Q: What does r²SCAN give for one impact of a neutral 25 eV Ar atom on α-quartz SiO2(0001) hydroxylated with 9.7 geminal silanols per nm² (incident along the normal, aimed at a point 0.1 Å from the highest Si atom, on a line that passes 1.36 Å from O at the top and 1.42 Å from O 0.2 Å below the top, slab at 0 K, at the moment of the greatest force on the projectile) (remark: not checked against measurements; one trajectory, not a mean)?
A: The potential energy (relative to the slab at rest and the projectile far away) is 10.89 eV.

Task: estimate the DD-r2SCAN result for hafnium-site tantalum adjacent to hafnium-site magnesium in Hf1 O4 Zr1 (Pc) (an ordered alloy, in its lowest form at each charge) (remark: not checked against measurements).
Answer: relaxation volume (charge 0) -2.3 Å³

Q: What does HSE06 give for oxygen in an interstitial position adjacent to silicon-site magnesium in beta-Si3N4 (charge -1, spin 1/2, about Cs symmetry, nucleus: Mg with 4 N at 1.91 to 2.22 Å and 1 O at 2.25 Å, part of the defect, 2.25 Å from the atom with the most spin)?
A: The quadrupole coupling eQVzz/h of ²⁵Mg is 26.8 MHz, the field-gradient asymmetry η is 0.12, the net spin on the atom (in its Voronoi cell) is 0.008 electrons, the net s spin on the atom (in its PAW sphere) is -0.001 electrons, the net p spin on the atom (in its PAW sphere) is -0.002 electrons and the net d spin on the atom (in its PAW sphere) is 0.002 electrons.

Task: estimate the r²SCAN result for Mg on Si's site next to interstitial F in 4H-SiC (P63mc) (4H polytype, charge -1, C1 but nearly Cs symmetry, local vibrational mode: the 5th highest of 6 found about its light atoms, mostly of atoms other than the defect's F and Mg, in a phonon gap) (remark: its lab check passed, but had no case like this; the structure changed as it relaxed; further local modes may be missing).
Answer: harmonic wavenumber 704 cm-1, harmonic wavenumber (²⁶Mg in place of ²⁴Mg at the defect's Mg) 701 cm-1 and harmonic wavenumber (¹³C in place of ¹²C at a C 2.03 Å from the defect's Mg) 697 cm-1

Task: estimate the r2SCAN+rVV10 result for Au5 cluster adsorbed on monolayer MoSe2 (lowest form found, unreacted with the surface) (remark: this method missed its lab check; the program warned about an electronic state).
Answer: binding energy per atom against isolated adatoms (positive if bound) 1.29 eV, energy to detach one atom as an isolated adatom 1.42 eV, energy per atom relative to the bulk metal 1.49 eV, binding energy per atom against free atoms (positive if bound) 2.33 eV and energy to split into adsorbed clusters of 3 and 2 atoms 1.57 eV

Q: What does r2SCAN+rVV10 give for the band of the rock of CH3 bonded to two Rh (the higher in wavenumber of 2 such; one mode per cell) at the reacting site after the step AlMe3 → AlMe2* + Me* on bare Rh(111) (1.0 nm² cell) (remark: not checked against measurements; the product may have lower forms)?
A: The infrared intensity (per cell, field normal to the surface) is 0.0 km/mol.

Q: What does r2SCAN ΔSCF on r2SCAN+rVV10 geometries give for a surface Ti atom (bonded to 5 N, and to N of the adsorbate; level with the adsorbate-free surface's top heavy atom) beside the adsorbed product of the step SiH3(NSi2H6) → SiH3* + NSi2H6* on clean TiN(100) slab (coverage 0.86 per nm²) (remark: its lab check passed, but had no case like this; the program warned about the relaxation's electronic state; the product may have lower forms)?
A: The core-level Ti 2p3/2 binding-energy shift (relative to the substrate's own line) is 0.17 eV, the initial-state part of the Ti 2p3/2 shift (relative to the substrate's own line) is 0.27 eV and the final-state (screening) part of the Ti 2p3/2 shift (relative to the substrate's own line) is -0.10 eV.

Task: estimate the r²SCAN result for an O atom (bonded to 3 In and 1 Ga; 2.25 Å from the defect) at an O vacancy (charge +2; the missing O was bonded to 1 In and 2 Ga; nearest metals Ga at 1.7 Å, Ga at 2.2 Å, In at 2.3 Å, Zn at 3.1 Å and In at 3.3 Å) in amorphous In-Ga-Zn oxide (In:Ga:Zn = 2:1:1) (remark: not checked against measurements; a learned potential made the glass; includes a lasting rearrangement of the glass; without the cell's charged background, about 0.2 eV higher per unit of positive charge; with the core hole its sign may differ).
Answer: initial-state O 1s binding-energy shift (relative to its element's mean in the defect-free film) 0.37 eV and initial-state O 1s binding-energy shift (relative to the same atom without the defect) 0.56 eV

Task: estimate the r2SCAN+rVV10 result for a wurtzite ZnO(0001) thin-film capacitor with its top and bottom Ni(111) electrodes shorted together (8 cation planes thick, fcc Ni strained to fit the film, abrupt single-domain model) (remark: not checked against measurements; a band edge is near the Fermi level in r2SCAN+rVV10, so carriers may spill into the film).
Answer: out-of-plane zero-field polarization of the structure in the film's middle (counted from the layered hexagonal structure) 87.4 μC/cm² and electric displacement field in the film's middle 89.4 μC/cm²

Q: What does r²SCAN give for an O atom (bonded to 2 In, 1 Ga and 1 Zn; 3.45 Å from the defect) at an O vacancy (charge 0; the missing O was bonded to 2 In, 1 Ga and 1 Zn; nearest metals Zn at 1.4 Å, In at 1.8 Å, In at 2.3 Å, Ga at 2.7 Å and Ga at 3.8 Å) in amorphous In-Ga-Zn oxide (In:Ga:Zn = 2:3:1) (remark: not checked against measurements; a learned potential made the glass; with the core hole its sign may differ)?
A: The initial-state O 1s binding-energy shift (relative to its element's mean in the defect-free film) is -0.06 eV and the initial-state O 1s binding-energy shift (relative to the same atom without the defect) is -0.13 eV.

Q: What does r2SCAN+rVV10 give for the band of the symmetric N-H stretch of NH2 bonded to Mo and N (one mode per cell) at the reacting site after the step N2H4 → NHNH2* + H* (N2H4 dissociates at a bond to H) on O/Mo(110) (2×1), 0.5 ML in threefold hollow sites (1.1 nm² cell) (remark: not checked against measurements; the product may have lower forms)?
A: The infrared intensity (per cell, field normal to the surface) is 1.5 km/mol.

Q: What does HSE06 ΔSCF on r2SCAN+rVV10 geometries give for an N atom (bonded to 2 C and Ta, and to Al of the surface; one of 2 alike) of intact adsorbed Ta(NtBu)(NEt2)3 on clean (0001)-oriented α-Al2O3 surface (coverage 0.73 per nm²) (remark: its lab check passed, but had no case like this; partly dissociated, with a bond stretched by over 18%)?
A: The core-level N 1s binding energy (from the vacuum level of the adsorbate-free surface, calibrated to one measured line) is 403.17 eV.